Simulation summary

compound & space group & system & method & remark & result & expt. \\
\hline
ε-MoO$_3$ & - & atomically thin sheet, 1 monolayer & rev-vdW-DF2 & - & mean distance to the nearest neighbour 1.769 Å; height between the outermost atoms 6.321 Å; lattice constant a 3.688 Å; lattice constant b 3.876 Å & - \\
Al$_2$GaIn$_2$N$_6$Sc & Cm & - & PET-OMat-S (machine-learned potential) & - & bulk modulus 149 GPa & - \\
CsCl-type BrCs & Pm$\bar{3}$m & Se-for-Br substitution (Se$_\text{Br}$), 1 in every 16 substituted & MACE-MPA-0 (machine-learned potential) & - & substitution energy 2.61 eV & - \\
W2MoSi6 & C2/m & (100) surface, 15.6 Å film & WC & - & work function 4.49 eV & - \\
Fe$_3$Ni$_2$(100) slab & C2/m & 5.7 Å thick film & PBEsol & - & surface energy 2.49 J/m² & - \\
rhombohedral GeTe & - & - & r2SCAN & - & theoretical smallest direct gap 0.820 eV & - \\
HfO2 & - & (001) film, about 8 Å thick, with Ge for the outermost Hf & HSE06@PBE & - & ionization energy 8.32 eV & - \\
BaCaSr$_2$Zr$_4$O$_{12}$ & Imm2 & - & PBEsol & - & mean distance from Ca to its 12 nearest neighbours 2.934 Å & - \\
Al$_3$B$_4$Ga$_2$N$_{12}$Sc$_3$ & P3 & - & MACE-MPA-0 (machine-learned potential) & doubtful: the cell and its end members may not have kept one structure & energy of mixing from ScGa2AlN4 and ScB2AlN4 in the P3m1 structure -16.12 meV/atom & - \\
cubic CdF$_2$(111) slab & - & 15.8 Å thick film & PBEsol & - & ionization energy 8.29 eV & CdF2 (Fm-3m): ionisation energy 11.7 eV (photoemission threshold, Ar-sputtered and annealed surface, UPS) \\
Ba$_2$O$_6$SnZr & Fm$\bar{3}$m & neutral Zr monovacancy (V$_\text{Zr}$), 40-atom host supercell, chemical potentials taken from the elemental phases & MACE-MPA-0 (machine-learned potential) & - & formation energy 14.91 eV & - \\
InGaAlP3 & P3m1 & (11-20) surface, 7.9 Å film & PBEsol & - & surface energy 0.78 J/m² & - \\
epsilon-In$_2$S$_3$(0001) slab & - & 8.9 Å thick film & PBEsol+D3(BJ) & - & ionization energy 6.82 eV & - \\
anatase-type O$_2$Zr(001) slab & - & 8.1 Å thick film & PBE & - & electron affinity 2.69 eV & O2Zr (phase not stated): electron affinity 2.07 eV \\
AlAs$_7$In$_6$ & P1 & neutral As monovacancy (V$_\text{As}$) (site 5 of 7), 28-atom host supercell, chemical potentials taken from the elemental phases & PBE & doubtful: it includes the strain energy of another functional's geometry & formation energy 1.99 eV & - \\
NbReSi & P31m & As-for-Si substitution (As$_\text{Si}$) (6-fold site), 1 in every 9 substituted & PBE & - & substitution energy 1.19 eV & - \\